Calculated properties

We ran rev-vdW-DF2 on CdSnTe2 (P4mm, No. 99) and found that its atomic volume is 32 Å3/atom.
We ran PET-OMat-S (machine-learned potential) on TiMoRe2 (Fm-3m, No. 225) and found that its lowest Γ-point phonon frequency excluding acoustic modes (imaginary reported as negative) is 170.2 cm-1.
When Y10FeTl3 (P6_3/mmc, No. 194) is calculated with DFT-PBE, the computed band gap on the k-point mesh, which may exceed the true gap (0 if below 0.1 eV) is 0.00 eV.
We ran DFT-PBEsol on α-Li3N (+0.5% biaxial strain in the (0001) plane) and found that its (0001) out-of-plane strain is -0.048 %.
When TiWSi4 (Amm2) (-3.6% biaxial strain in the (001) plane, other dimensions held) is calculated with DFT-r2SCAN, the density of states within about 0.2 eV of the Fermi energy is 0.520 states/eV per atom and the mean in-plane stress (negative in compression) is -16.35 GPa.
When In4PAs2Sb (Pmm2, No. 25) is calculated with DFT-HSE06, the computed band gap is 0.3 eV.
When Al8As7Bi (Pmm2, No. 25) is calculated with DFT-PBEsol, the B0 is 68 GPa.
When ScPb2NbO6 (Pmm2, No. 25) (-4.5% biaxial strain in the (010) plane) is calculated with DFT-PBE, the atomic volume is 14 Å3/atom.